## reaction Ru(EtCp)(dmpd)* → Ru(CH3C(CH)CHC(CH2)CH3)(EtCp)* + H* on Ru(0001) precovered with 10.1 H per nm², 1.59 nm² cell, dmpd: 2,4-dimethylpentadienyl
rev-vdW-DF2 results
remark: this method missed its lab check on clean surfaces' barriers; the search may have missed a lower arrangement of the layer; any barrier to entering the layer is left out
transition-state energy referenced to the vapor-phase reactant: -0.66 eV

## bond-breaking step NH$_{3}$* → NH$_{2}$* + hydrogen adatom on molybdenum (110) with a preadsorbed CO density of 12.5 nm⁻², simulation cell of 1.12 nm² in the surface plane
optB88-vdW//rev-vdW-DF2 results
remark: the same calculation in rev-vdW-DF2 missed its lab check on clean surfaces' barriers; any barrier to entering the layer is left out
transition-state energy referenced to the vapor-phase reactant: 0.38 eV

## the reaction CH3CHCH2* → CH2CHCH2* + H* on Rh(111) precovered with 9.9 CO per nm², 1.01 nm² cell
rev-vdW-DF2 results
remark: this method missed its lab check on clean surfaces' barriers; any barrier to entering the layer is left out
transition-state energy referenced to the vapor-phase reactant: -0.14 eV

## reaction Si2H6* → 2 SiH3* on Si-terminated tetragonal MoSi2(112) precovered with 12.1 O per nm², simulation cell of 1.24 nm² in the surface plane
RPBE//rev-vdW-DF2 results
remark: the layer has a lower arrangement that the search missed; the surface itself rearranges; the layer rearranges into a lower form than its reference; may include a further rebuilding of the surface; only an estimate, as no saddle converged
transition-state energy referenced to the vapor-phase reactant: 2.82 eV

## AlH$_{2}$Cl(a) → AlHCl(a) + H(a) on the Ir(111) facet
RPBE//rev-vdW-DF2 results
transition-state energy referenced to the vapor-phase reactant: -3.30 eV